First-principles data

Calculations on ZrHfLu₂N₂O₄ [C2] with PBEsol yield a wavenumber of the lowest-lying optical phonon at the Brillouin zone centre (negative if imaginary) of 65.36 1/cm, an average high-frequency dielectric constant of 6.095 and a long-wavelength index of refraction (isotropic average) of 2.469.
Calculations on SrZn2GaSi [I4mm] (+2.4% uniaxial strain along [100], other dimensions held) with MACE-MPA-0 (machine-learned potential) yield a wavenumber of the lowest-lying optical phonon at the Brillouin zone centre (negative if imaginary) of 54.36 1/cm.
Calculations on Sr₂STe [R3m] with PBEsol yield a wavenumber of the lowest-lying optical phonon at the Brillouin zone centre (negative if imaginary) of 94.25 1/cm, an average lattice thermal conductivity at 300 K of 3.055 W m-1 K-1, a κ_ph(300 K) perpendicular to the c axis of 3.122 W m-1 K-1, a c-axis lattice thermal conductivity at 300 K of 2.920 W m-1 K-1 and an average κ_L at 300 K (isotopically pure) of 3.095 W m-1 K-1.
With r²SCAN, we obtain for InP₂O₄Br [P4/mmm] a wavenumber of the lowest-lying optical phonon at the Brillouin zone centre (negative if imaginary) of -461.7 1/cm.
Calculations on B19′ TiNi (+2.4% shear deformation between [100] and [010]) with r²SCAN yield a wavenumber of the lowest-lying optical phonon at the Brillouin zone centre (negative if imaginary) of 154.9 1/cm.
Calculations on Cs2Sr2PAs [P4mm] with r²SCAN yield a wavenumber of the lowest-lying optical phonon at the Brillouin zone centre (negative if imaginary) of 31.71 1/cm, an average lattice thermal conductivity at 300 K of 1.030 W m-1 K-1, a κ_ph(300 K) perpendicular to the c axis of 1.225 W m-1 K-1, a c-axis lattice thermal conductivity at 300 K of 0.641 W m-1 K-1 and an average κ_L at 300 K (isotopically pure) of 1.032 W m-1 K-1.
Calculations on ε-SnAg₃ [Pmmn] (under uniaxial strain of +1.5% in the [010] direction, other dimensions fixed) with r²SCAN yield a wavenumber of the lowest-lying optical phonon at the Brillouin zone centre (negative if imaginary) of 59.65 1/cm.
With LDA, we obtain for RhCr [P4/mmm] a wavenumber of the lowest-lying optical phonon at the Brillouin zone centre (negative if imaginary) of 166.2 1/cm.
With HISS, we obtain for Mn₂ScSi₂ [I4/mmm] (remark: doubtful) a wavenumber of the lowest-lying optical phonon at the Brillouin zone centre (negative if imaginary) of 172.7 1/cm.
With PBEsol, we obtain for ferroelectric TaLiO₃ (at 10 gigapascals) a wavenumber of the lowest-lying optical phonon at the Brillouin zone centre (negative if imaginary) of 148.9 1/cm, an average lattice thermal conductivity at 300 K of 9.413 W m-1 K-1, a κ_ph(300 K) perpendicular to the c axis of 8.388 W m-1 K-1, a c-axis lattice thermal conductivity at 300 K of 11.46 W m-1 K-1 and an average κ_L at 300 K (isotopically pure) of 9.435 W m-1 K-1. In the lab, TaLiO3 (R3c) at ambient pressure shows a thermal conductivity of 4.04 W/(m K) (congruent, 48.5% Li/(Li+Ta), bulk) and a thermal conductivity of 4.2 W/(m K) (single crystal). In the lab, TaLiO3 (trigonal, R3c) at ambient pressure shows a thermal conductivity of 4.4 W/(m K).
Calculations on Si₅C [P6̄m2] with GFN1-xTB (tight binding) yield a wavenumber of the lowest-lying optical phonon at the Brillouin zone centre (negative if imaginary) of 58.34 1/cm.
With PBEsol, we obtain for Pd₃Mg₂Sb [P3̄m1] a wavenumber of the lowest-lying optical phonon at the Brillouin zone centre (negative if imaginary) of 71.32 1/cm.
With PET-OMat-S (machine-learned potential), we obtain for Ru₂YP₂ [I4/mmm] (+1.12% shear deformation between [100] and [001]) a wavenumber of the lowest-lying optical phonon at the Brillouin zone centre (negative if imaginary) of 114.1 1/cm.
Calculations on CoV₅ [Cmmm] with PBEsol yield a wavenumber of the lowest-lying optical phonon at the Brillouin zone centre (negative if imaginary) of 144.9 1/cm.
Calculations on Ga₂Au₂S₃Se [C2] (at the lattice parameters of Ag₂Ga₂S₃Se) with HISS yield a wavenumber of the lowest-lying optical phonon at the Brillouin zone centre (negative if imaginary) of -26.31 1/cm.
With PBEsol, we obtain for InTaTi₂ [P4/mmm] a wavenumber of the lowest-lying optical phonon at the Brillouin zone centre (negative if imaginary) of 121.0 1/cm, a phonon resistivity ρ_ph perpendicular to c at T = 300 K of 26.84 uOhm cm, a phonon-limited electrical resistivity ρ_c at 300 K of 62.72 uOhm cm, a λ of 0.544 and a 300 K electron mean free path of 3.284 nm.